Crystal	System	Method	Remark	Result
bare NiAl(110)	surface Ni atom (bonded to 6 Al and 3 Ni, and to Mo of the adsorbate; 0.3 Å below the adsorbate-free surface's top heavy atom) beside intact adsorbed MoF6, coverage 1.08 per nm²	RPBE ΔSCF on r2SCAN+rVV10 geometries	its lab check passed, but had no case like this; partly dissociated, with a bond stretched by over 18%	core-level Ni 2p3/2 binding energy (from the Fermi level, calibrated to one measured line) 852.91 eV; core-level Ni 2p3/2 binding-energy shift (relative to the substrate's own line) 0.04 eV
pristine (010) facet of Pnma NiSi (smallest lattice constant b)	surface Ni atom (bonded to 4 Si, and to Cl of the adsorbate; 0.1 Å above the adsorbate-free surface's top heavy atom) beside intact adsorbed Si2Cl6, θ = 0.89 nm⁻²	PBEsol ΔSCF on r2SCAN+rVV10 geometries	its lab check passed, but had no case like this; the thin slab distorts; the surface is metastable, as it has a lower form; its calibration, in a metal, may not carry over; at best metastable, as a reacted form is lower	core-level Ni 2p3/2 binding energy (from the Fermi level, calibrated to one measured line) 852.84 eV